Calculated properties

1. interstitial H2 in amorphous InGaZnO_x (In:Ga:Zn = 1:1:4), void-adjacent site average: r2SCAN + transition-state theory (remark: a learned potential made the glass; not checked against measurements) log10 of the lowest-barrier hop's rate per second (charge 0, from H2 to one H on metal and a hydroxyl, at 100 °C) 7.8, log10 of the lowest-barrier hop's rate per second (charge 0, from H2 to one H on metal and a hydroxyl, at 250 °C) 9.0, log10 of the lowest-barrier hop's rate per second (charge 0, from H2 to one H on metal and a hydroxyl, at 400 °C) 9.7
2. H2 as a molecular interstitial in an amorphous InGaZnO4 model obtained by cooling at 270 K ps⁻¹, void-adjacent site average: r2SCAN + transition-state theory (remark: a learned potential made the glass; not checked against measurements) log10 of the lowest-barrier hop's rate per second (charge 0, H2 moves to another place, at 100 °C) 2.8, log10 of the lowest-barrier hop's rate per second (charge 0, H2 moves to another place, at 250 °C) 5.5, log10 of the lowest-barrier hop's rate per second (charge 0, H2 moves to another place, at 400 °C) 7.0
3. O vacancy occupied by two H in amorphous In-Ga-Zn oxide with In:Ga:Zn = 5:1:3, per-site values, averaged: HSE06 (relaxed in HSE06) + transition-state theory with r2SCAN prefactors (remark: a learned potential made the glass; not checked against measurements; a larger cell would probably lower r2SCAN's barrier at most sites) log10 of the lowest-barrier hop's rate per second (charge 0, from two H on metals to H2, at 100 °C) -1.6, log10 of the lowest-barrier hop's rate per second (charge 0, from two H on metals to H2, at 250 °C) 2.7, log10 of the lowest-barrier hop's rate per second (charge 0, from two H on metals to H2, at 400 °C) 5.1
4. missing oxygen atom in amorphous In-Ga-Zn oxide with In, Ga and Zn in the atomic ratio 2:1:1, per-site values, averaged: DD-PBE0 + transition-state theory with r2SCAN prefactors (remark: a learned potential made the glass; not checked against measurements) log10 of the lowest-barrier hop's rate per second (charge +2, the vacancy moves, at 100 °C) 4.4, log10 of the lowest-barrier hop's rate per second (charge +2, the vacancy moves, at 250 °C) 6.7, log10 of the lowest-barrier hop's rate per second (charge +2, the vacancy moves, at 400 °C) 8.1